Simulation summary

rutile TiO$_2$ (P4$_2$/mnm, No. 136), fluorine interstitial by r2SCAN -> ΔV on adding one F atom 7.4 Å3, change in the cell's net magnetic moment due to a single fluorine interstitial 1 μ_B